Fe1 In2 S4 (space group I-42m); PBEsol+DMFT; largest screened d-shell local moment in the paramagnetic phase: 3.319 Bohr magnetons; largest instantaneous d-shell magnetic moment: 3.398 Bohr magnetons
Ag7 Sn3 (space group C2/m); DFT-PBEsol; compression modulus: 93 GPa
As3 Mo2 (space group P21/m); r²SCAN+rVV10 (remark: doubtful: it includes the strain energy of another functional's geometry); ΔEf: -0.2 eV atom⁻¹
Cd5Zn2STe6 (space group P1), neutral S interstitial, 28-atom cell, from the pure elements; DFT-PBEsol; formation energy: 0.8 eV